Computed values

hafnium zirconate (space group Pc, No. 7), Sr_Hf–Sr_Hf, polar orthorhombic phase, Hf and Zr in alternate (001) planes, charge -1, spin 1/2, about C1 symmetry, nucleus: Sr with 8 O at 2.22 to 2.70 Å, part of the defect, 2.28 Å from the atom with the most spin by DD-PBE0 on HSE06 geometries (remark: this charge is never the stable one; the sign means little, as η is near 1) → quadrupole coupling eQVzz/h of ⁸⁷Sr 50.5 MHz
monoclinic hafnium dioxide (space group P21/c, No. 14), Nb_Hf–Sr_Hf, charge 0, spin 1/2, about C1 symmetry, nucleus: Sr with 7 O at 2.33 to 2.47 Å, part of the defect, 2.37 Å from the atom with the most spin by hybrid DFT (HSE06) (remark: this charge is never the stable one; the sign means little, as η is near 1) → quadrupole coupling eQVzz/h of ⁸⁷Sr 67.6 MHz, field-gradient asymmetry η 0.98